{"formula": "layered hexagonal GaN alloyed with Mg and Ta (16.7% and 8.33% of the cation sublattice, respectively), flat layers imposed", "case": "cell and ions relaxed to zero stress, single Ga36Mg8Ta4N48 SQS cell", "xc": "r2SCAN", "remark": "not checked against measurements", "energy relative to the wurtzite phase [meV per formula unit]": 329.5}
{"formula": "Si(100)-(2×1) surface with every surface dimer terminated by one F per atom", "case": "etch step (*Si)SiF3 + Br(g) → *Si• + SiBrF3(g) (Br• breaking the last Si-Si back bond; once the site has reacted with 2 F2), 1.18 nm² supercell", "xc": "HSE06-D3(BJ)//r2SCAN+rVV10", "remark": "not checked against measurements; its electronic state is in doubt", "desorption energy of the gaseous product [eV]": 0.50}
{"formula": "wurtzite-structured Zn0.67Mg0.33O(0001) thin film with nitrogen-terminated MoN(0001) top and bottom electrodes shorted together", "case": "8-cation-layer monodomain film, minority cations ordered in zigzag chains, sharp interfaces, NiAs-structure MoN electrodes strained to the film lattice", "xc": "r2SCAN+rVV10", "remark": "not checked against measurements", "mean out-of-plane polar cation-anion offset in the bulk [Å]": 0.61}
{"formula": "adsorbate-free Al(111)", "case": "N atom (bonded to 2 C and Hf; one of 2 alike) of intact adsorbed HfCp(NMe2)3, θ = 0.91 nm⁻²", "xc": "RPBE ΔSCF on r2SCAN+rVV10 geometries", "remark": "its lab check passed, but had no case like this; the hole is probably overscreened in this small cell; a charge-transfer final state, so the main line may lie higher", "core-level N 1s binding energy (from the Fermi level, calibrated to one measured line) [eV]": 399.33}
{"formula": "HfZrO4", "sg": "Cmmm", "case": "interstitial Ta, with the pure elements as reservoirs", "xc": "HSE06", "remark": "a lower state may be missing; an unsure finite-size correction; a hybrid suits this metal reservoir poorly; not checked against measurements", "formation energy with Fermi level in mid gap [eV]": -0.71}
{"formula": "ZrSiO4", "sg": "I41/amd", "case": "La on Zr's site next to a vacancy of O, charge +1, atom: O with 2 Si at 1.65 to 1.75 Å and 1 Zr at 2.33 Å, 4.2 Å from the defect", "xc": "HSE06 ΔSCF on r2SCAN geometries", "remark": "such values missed their lab check", "core-level O 1s binding-energy shift (relative to the perfect crystal) [eV]": 1.64}
{"formula": "titanium-doped GeO2 in the rutile (P42/mnm) structure (Ti on 6.25% of Ge sites, 2.2×10²¹ Ti atoms per cm³)", "case": "periodic neutral impurities, r2SCAN lattice of the undoped host, spin-orbit coupling neglected", "xc": "LAK on r2SCAN geometries", "remark": "not checked against measurements", "mean energy of the lowest Ti d level in the conduction band (above the valence band edge) [eV]": 3.56, "bottom of the lowest Ti d level in the conduction band (above the valence band edge) [eV]": 3.43, "top of the lowest Ti d level in the conduction band (above the valence band edge) [eV]": 3.65, "filling of the lowest Ti d level in the conduction band [%]": 0.0, "share on Ti of the lowest Ti d level in the conduction band [%]": 85}
{"formula": "amorphous Al2O3 sandwiched between Mo(110) electrodes with 6.2 additional O atoms/nm²", "case": "added Al atom (bonded to 3 O at 1.84 to 1.90 Å and 1 Mo at 2.75 Å; 1.0 Å outside the electrode's outer plane) at Al on Mo's site (1.0 Å outside the electrode's outer plane) in a stack", "xc": "PBEsol ΔSCF on r2SCAN geometries", "remark": "atoms' shifts narrowly missed their lab check; one small model of the interface; the stack has a lower, rebuilt form; the shift's zero is unsure by a few tenths of an eV; the frozen core made Al's shifts 12% off in test molecules", "core-level Al 2p binding-energy shift (relative to the mean line 3 to 5.5 Å from the metal in the amorphous Al2O3 without the defect) [eV]": -1.36, "initial-state part of the Al 2p shift (relative to the mean line 3 to 5.5 Å from the metal in the amorphous Al2O3 without the defect) [eV]": -0.10, "final-state (screening) part of the Al 2p shift (relative to the mean line 3 to 5.5 Å from the metal in the amorphous Al2O3 without the defect) [eV]": -1.26}
{"formula": "adsorbate-free Rh(111)", "case": "surface Rh atom (bonded to 9 Rh, and to 2 C of the adsorbate; 0.2 Å above the adsorbate-free surface's top heavy atom) beside intact adsorbed RuCp2, θ = 1.01 nm⁻²", "xc": "r2SCAN ΔSCF on r2SCAN+rVV10 geometries", "remark": "its lab check passed, but had no case like this; partly dissociated, with a bond stretched by over 18%; at best metastable, as a reacted form is lower", "core-level Rh 3d5/2 binding energy (from the Fermi level, calibrated to one measured line) [eV]": 307.15, "core-level Rh 3d5/2 binding-energy shift (relative to the substrate's own line) [eV]": -0.07, "initial-state part of the Rh 3d5/2 shift (relative to the substrate's own line) [eV]": -0.32, "final-state (screening) part of the Rh 3d5/2 shift (relative to the substrate's own line) [eV]": 0.25}
{"formula": "gas-phase insertion SiH(N(CH3)2)3 + GeH2 → CH3N(CH3)Si(GeH3)(N(CH3)2)N(CH3)CH3", "xc": "ωB97X-D3(BJ)", "Si-H distance (reacting bond in the first reactant) [Å]": 1.49, "Si-H Mayer bond order (reacting bond in the first reactant)": 0.97, "Hirshfeld charge on the Si in the first reactant [e]": 0.41}
{"formula": "reaction Cu(cod)* → Cu(cyclo[CH2CH2CHCHCH2CHCHCH])* + H* on Al/Cu-terminated η2-CuAl(001) (axes b < c < a)", "case": "cod: 1,5-cyclooctadiene", "xc": "optB88-vdW//rev-vdW-DF2", "remark": "the same calculation in rev-vdW-DF2 missed its lab check; the barrier may be too low, as DFT didn't follow the whole path", "activation barrier from the adsorbed reactant [eV]": 1.03}
{"formula": "cubic Ir", "sg": "Fm-3m, no. 225", "case": "brittle cleavage along a (111) sheet of Mg solutes occupying Ir lattice sites, Mg areal density 3.91 nm⁻², i.e. 1 per 4 in-plane primitive cells, uncharged cell, interlayer spacing 2.22 Å at the cut", "xc": "r2SCAN+rVV10 on r2SCAN geometries", "remark": "not checked against measurements", "change in the rigid work of separation per Mg atom (from the pure crystal's) [eV]": -0.13, "peak traction (in rigid separation, estimated at r2SCAN's peak opening) [GPa]": 42.8, "relative change in the peak traction (from the pure crystal's, estimated at r2SCAN's peak opening) [%]": -5.1}
{"formula": "rutile SnO2", "case": "Sb(Sn)-Al(Sn), charge +1, spin 1/2, about C1 symmetry, nucleus: Sn with 6 O at 2.03 to 2.22 Å, 2.22 Å from the atom with the most spin, the higher in isotropic coupling's size of 2 such", "xc": "PBEsol on HSE06 geometries", "net spin on the atom (in its Voronoi cell) [electrons]": -0.005}
{"formula": "bare monoclinic ZrO2(-111)", "case": "reaction WF5* → WF4* + F* (further dissociation; following WF6 → WF5* + F*; the grafted W is bonded to two O of the surface), 1.33 nm² cell", "xc": "RPBE//r2SCAN+rVV10", "remark": "not checked against measurements", "reaction energy [eV]": -0.07, "reaction energy (to the product, at the best site found) [eV]": -0.95}
{"formula": "step SiH4* + F* -> SiH3* + HF* on Si-terminated tetragonal WSi2(112) at 16.9 F per nm² precoverage", "case": "supercell area of 1.24 nm²", "xc": "optB88-vdW//rev-vdW-DF2", "remark": "not checked against measurements; the surface itself rearranges; the layer rearranges into a lower form than its reference; the layer rearranges into a higher form than its reference, and a lower one may exist; the layer has a lower arrangement that the search missed; may include a further rebuilding of the surface", "reaction energy (each species adsorbed separately) [eV]": 1.03}
{"formula": "zinc-blende ZnS", "sg": "F-43m", "case": "Ag on Zn's site next to a vacancy of Zn, in its lowest form at each charge", "xc": "r2SCAN", "remark": "not checked against measurements", "lowest principal value of the elastic dipole (positive if it expands the crystal) (charge -2, Fermi level at the valence band top) [eV]": -4.1, "middle principal value of the elastic dipole (positive if it expands the crystal) (charge -2, Fermi level at the valence band top) [eV]": 0.2, "highest principal value of the elastic dipole (positive if it expands the crystal) (charge -2, Fermi level at the valence band top) [eV]": 0.7}
{"formula": "Ru/Pt(111) (single adatom, 3% biaxial tensile strain)", "xc": "PBEsol", "energy change on exchange with a surface atom [eV]": -0.427}
{"formula": "clean (0001) surface of ruthenium", "case": "one impact of a neutral 5 eV Cl atom, at normal incidence, lateral offsets 0.77 Å from Ru at the top and 1.30 Å from Ru 2.0 Å down from the top, surface at 0 K", "xc": "r2SCAN", "remark": "not checked against measurements; one trajectory, not a mean", "lasting energy change (of the relaxed slab holding the Cl and whatever left it, at rest, over the untouched slab and the free projectile) [eV]": -3.89}
{"formula": "alpha-Al2O3", "case": "V(O)-Zn(Al), charge 0, spin 1/2, about C1 symmetry, nucleus: O with 3 Al at 1.80 to 1.94 Å and 1 Zn at 2.17 Å, 2.17 Å from the atom with the most spin", "xc": "PBEsol on HSE06 geometries", "isotropic ¹⁷O hyperfine coupling a [MHz]": -22.7, "axial ¹⁷O hyperfine coupling b (A∥ = a + 2b) [MHz]": -5.51, "net spin on the atom (in its Voronoi cell) [electrons]": 0.035}
{"formula": "cubic Y2O3", "sg": "Ia-3, no. 206", "case": "O(i)-O(i), charge -1, spin 1/2, about C1 symmetry, nucleus: Y with 7 O at 2.26 to 2.36 Å, 2.26 Å from the atom with the most spin", "xc": "HSE06", "remark": "this charge is never the stable one; the isotropic part lacks core polarization", "isotropic ⁸⁹Y hyperfine coupling a [MHz]": 8.80, "axial ⁸⁹Y hyperfine coupling b (A∥ = a + 2b) [MHz]": -0.48}
{"formula": "zinc-blende GaAs", "sg": "F-43m, no. 216", "case": "Si(Ga)-O(As), charge +1, spin 1/2, about C1 symmetry, nucleus: Ga with 4 As at 2.45 to 2.46 Å, 4.08 Å from the atom with the most spin", "xc": "PBEsol on HSE06 geometries", "remark": "this charge is never the stable one; the isotropic part lacks core polarization", "isotropic ⁶⁹Ga hyperfine coupling a [MHz]": 98.2, "axial ⁶⁹Ga hyperfine coupling b (A∥ = a + 2b) [MHz]": 4.40}
{"formula": "ZrB2", "sg": "P6/mmm", "case": "dissolved Cr, rich limits set by the pure elements or spontaneous vacancies, ignoring other compounds", "xc": "RPBE on r2SCAN geometries", "remark": "not checked against measurements; may not be converged with the cell's size; this route is in doubt", "equilibrium activation energy of diffusion as an interstitial, from its most stable site (Zr-rich) [eV]": 7.16, "equilibrium activation energy of diffusion as an interstitial, from its most stable site (B-rich) [eV]": 10.15}
{"formula": "bixbyite In2O3", "sg": "Ia-3, no. 206", "case": "Ga(In)-Ga(In), charge +1, spin 1/2, on the In site with 6 O at a mean 2.18 Å and the In site with 6 O at a mean 2.19 Å, about C1 symmetry, nucleus: O with 1 Ga at 2.08 Å and 2 In at 2.19 to 2.31 Å, with the most spin", "xc": "HSE06", "principal ¹⁷O hyperfine value (smallest in size) [MHz]": 75.1, "principal ¹⁷O hyperfine value (middle in size) [MHz]": 75.9, "principal ¹⁷O hyperfine value (largest in size) [MHz]": -298, "core-polarization part of the isotropic ¹⁷O hyperfine coupling [MHz]": 108}
{"formula": "monoclinic Ga2O3", "case": "H(i)-V(Ga), on Ga bonded to 4 O at 1.84 Å on average, magnetization 1 μB per cell at charge -1 and 0 μB per cell at charge -2, not the lowest-energy form at charge -2", "xc": "r2SCAN", "mass-weighted displacement ΔQ between the charge states (-1/-2) [amu^½ Å]": 2.31, "largest displacement of an atom between the charge states (-1/-2) [Å]": 0.16}